Q: What does r²SCAN give for ordered Mg₀.₅Cd₀.₂₅Zn₀.₂₅Se₀.₂₅S₀.₇₅ (Cm)?
A: The average high-frequency dielectric constant is 4.717 and the polarization-averaged long-wavelength refractive index is 2.172.

Task: estimate the r2SCAN+D4 result for Na₂TlBiIBr₅ (P1).
Answer: average high-frequency dielectric constant 3.911 and polarization-averaged long-wavelength refractive index 1.978